crystal	symmetry	case	theory	WF [eV]
(110)-oriented AgPt2B surface	P2_1/m	12.5 Å thin film	DFT (PBEsol)	5.08
(100)-oriented Mo13W2 surface	P-1	10.2 Å thin film	DFT (PBEsol)	4.08